According to r2SCAN, quasi-harmonic to first order, intermetallic W4Tc (I4/m, #87) has an average linear CTE at 300 K (r2SCAN) of 4.9 ×10⁻⁶ K⁻¹, a r2SCAN average linear TEC in the range 300–1000 K of 5.1 ×10⁻⁶ K⁻¹, an average Grüneisen parameter at 300 K (r2SCAN) of 1.80 and an isochoric temperature derivative of pressure at 300 K from r2SCAN of 4.63 MPa/K. According to r2SCAN+rVV10, Ge3C3Sb2 (P-3m1) has a mass density of 4.63 g/cm3, an energy relative to the most stable decomposition products of 156 meV/atom, a cohesive energy of 4.96 eV/atom and a DOS at E_F of 0.36 per eV per atom. At the r2SCAN+U level, the copper magnesium iron oxide CuMgFeO4 (Imma, #74) shows a bulk modulus B_0 of 171 GPa. At the r2SCAN+rVV10 level, MgSnSe (Cm) shows an average volume per atom of 29 Å³/atom.